[r²SCAN+rVV10] clean Si-Co-Si trilayer-terminated CoSi2(111), surface Co atom (bonded to 6 Si, and to N of the adsorbate; 0.5 Å below the adsorbate-free surface's top heavy atom; one of 2 alike) beside reacted NF3 (split into N (on Co and Si) and 3 × F (on Si)), adsorbed at a surface density of 0.91 × 10¹⁴ per cm² (remark: other products may be lower): minimum Co–Si bond length = 2.25 angstrom, longest Co–Si bond = 2.46 angstrom, r(Co_surf–N_ads) = 1.91 angstrom